When Ce$_2$SnSiO$_8$ (I$\bar{4}$m2) (-1% (110) biaxial strain) is calculated with DFT (PBE) (remark: without LO-TO splitting), the highest phonon wavenumber at q = 0 (without LO–TO splitting) is 837 cm-1.
We ran PET-OMAD-S (machine-learned potential) on WHf2SnS8 (C2/m) (remark: without LO-TO splitting) and found that its highest phonon wavenumber at q = 0 (without LO–TO splitting) is 348 cm-1.
When the indium aluminum carbide InAlC (F$\bar{4}$3m) is calculated with MACE-MPA-0 (machine-learned potential) (remark: without LO-TO splitting), the highest phonon wavenumber at q = 0 (without LO–TO splitting) is 210 cm-1.
We ran DFT (PBEsol) on intermetallic WNb$_3$ (P2/m) (remark: without LO-TO splitting) and found that its highest phonon wavenumber at q = 0 (without LO–TO splitting) is 240 cm-1.
When the hafnium tin oxide HfSn$_3$O$_8$ (Cmmm) (-1% (001) biaxial strain) is calculated with DFT (PBE) (remark: without LO-TO splitting), the highest phonon wavenumber at q = 0 (without LO–TO splitting) is 746 cm-1.
Experimentally, unstrained GeTe (rhombohedral, R3m) has a highest zone-centre phonon of 122 cm⁻¹ (A1 mode, Raman). We ran SevenNet-0 (machine-learned potential) on α-GeTe (-0.5% (11$\bar{2}$0) biaxial strain) (remark: without LO-TO splitting) and found that its highest phonon wavenumber at q = 0 (without LO–TO splitting) is 127 cm-1.
We ran EAM (force field) on intermetallic W$_2$Co$_2$CuAl$_3$ (Pmmm) (remark: doubtful: it relaxed to a cell whose proportions differ from the given one's by over 8%; without LO-TO splitting) and found that its highest phonon wavenumber at q = 0 (without LO–TO splitting) is 318 cm-1.
When Ga4PBi2Sb (I-42m) is calculated with PBE+D3(BJ) (remark: without LO-TO splitting), the highest phonon wavenumber at q = 0 (without LO–TO splitting) is 327 cm-1.